Formula; Case; Theory; Remark; Oxygen partial atomic charge (IAO scheme, ground state) [e]
a-ZrO2 on a-Al2O3; "O atom (bonded to 3 Zr at 1.99 to 2.12 Å; 2.6 Å from the defect's centre; 1.5 Å into the amorphous ZrO2 from the interface) at an O vacancy (charge +2; 1.9 Å into the amorphous ZrO2 from the interface) in a stack"; HSE06; "one small model of the interface; includes a wider rearrangement of the stack; atoms move off their sites; the defect has rebonded away from its first site"; -0.76
SiO2 on Si(001) (model 3); "O atom (bonded to 2 Si at 1.61 to 1.64 Å with an angle of 164°; 4.3 Å from the defect's centre; 0.6 Å into the amorphous SiO2 from the interface) at a Si vacancy with added 2 H (charge +2; 2.9 Å into the Si from the interface) in a stack"; HSE06; "one small model of the interface; atoms move off their sites"; -0.89
HfO2 on Si(001) with an interfacial SiO2 layer; "O atom (bonded to 3 Hf at 2.04 to 2.10 Å; 2.5 Å from the defect's centre; 3.3 Å into the amorphous HfO2 from the SiO2/HfO2 interface nearest the channel's upper face) at an O vacancy (charge 0; 1.1 Å into the amorphous HfO2 from the SiO2/HfO2 interface nearest the channel's upper face) in a stack"; HSE06; one small model of the interface; -0.73